Simulation summary

Formula & Space group & System & Method & Remark & Result \\
\hline
CuV3 & Cmmm & - & DFT-LDA & - & average volume per atom 12 Å^3/atom \\
Zn2AuNiSr & Cmcm & - & DFT (r2SCAN) & - & cell parameter a 6.130 Å; unit cell dimension b 10.51 Å; c 6.006 Å; D_calc 8.136 g/cm3; average nearest-neighbor distance 2.612 Å \\
BeCd3S4 & P-43m & - & WC & doubtful: it includes the strain energy of another functional's geometry & heat of formation -0.7 eV atom⁻¹ \\
GeSi6C & P3m1 & - & DFT (r2SCAN) & - & wavenumber of the lowest-lying optical phonon at the Brillouin zone centre (negative if imaginary) 72.92 cm⁻¹ \\
fluorite-type Sn2Pt & - & - & r2SCAN+SOC & - & electronic density of states near the Fermi level (within about 0.2 eV) 0.314 states/eV per atom; average band velocity magnitude at EF 8.592 10⁵ m/s \\
ZnPdPtZr & I-4m2 & - & PET-OMat-S (machine-learned potential) & - & elastic tensor component C44 62.28 GPa; polycrystalline Poisson's ratio ν (Hill average) 0.401 \\
SiSTe & R-3m & - & optB86b-vdW & - & average volume per atom 23 Å^3/atom \\
SnZnAu2Mg & P3m1 & - & vdW-DF3-opt1 & doubtful & electronic density of states near the Fermi level (within about 0.2 eV) 0.273 states/eV per atom \\
Ga4N3As & P3m1 & +3% uniaxial strain along [1-100] & PET-MAD-S 1.6 (machine-learned potential) & - & E_strained − E_unstrained 5.689 meV atom⁻¹; applied uniaxial stress (σ > 0 for tension) 4.480 GPa \\
RuCaO4 & I41/a & (001) biaxial strain, ε = +1% & r2SCAN+rVV10 & - & magnetization M 0.0 μB/atom \\
Y3TiO & Pm-3m & - & DFT-LDA & doubtful & average volume per atom 20 Å^3/atom \\
L12 CuPd3 & - & - & PBEsol+SOC & without LO-TO splitting & highest phonon wavenumber at q = 0 (without LO–TO splitting) 237 cm⁻¹ \\
TaNbC & P31m & - & r2SCAN+SOC & - & heat of formation -0.6 eV atom⁻¹ \\
A15 PtV3 & - & +1.5% strain applied along the [110] axis & WC & - & electronic density of states near the Fermi level (within about 0.2 eV) 1.457 states/eV per atom \\
Rb2SeBr4 & I4/mmm & (110) biaxial strain, ε = +2% & SevenNet-l3i5 (machine-learned potential) & - & E_strained − E_unstrained 1.290 meV atom⁻¹; average in-plane stress (σxx + σyy)/2 (tensile > 0) 0.240 GPa \\
ordered W0.5Mo0.5Pt & Pmmm & - & WC & - & electronic density of states near the Fermi level (within about 0.2 eV) 0.785 states/eV per atom; average band velocity magnitude at EF 3.727 10⁵ m/s \\